{"compound": "low-density a-InGaZnO4 model with ρ = 4.75 g·cm⁻³", "system": "O atom (neighbours Ga at 1.84 Å (which has 4 O), In at 2.10 Å (4 O), In at 2.15 Å (6 O); 2.65 Å from the defect) at an O vacancy (charge 0; the missing O was bonded to 1 In, 1 Ga and 2 Zn; nearest metals Zn at 2.1 Å, Ga at 2.2 Å, In at 2.3 Å, Zn at 2.4 Å and Zn at 3.0 Å), spectral broadening 1 eV, measured ZnO peak used as the energy calibration standard", "method": "r2SCAN with half a core hole", "remark": "such values missed their lab check; a learned potential made the glass", "O K-edge absorption onset at a cross section of 0.25 Mb [eV]": 531.88, "O K-edge XAS centroid (528–548 eV) [eV]": 538.74, "E_peak (O K-edge XAS, peak 1 of 3) [eV]": 533.2, "energy of the 2nd of 3 peaks in the O K-edge XANES [eV]": 537.1, "oxygen K-edge NEXAFS peak position (3rd peak out of 3) [eV]": 541.1}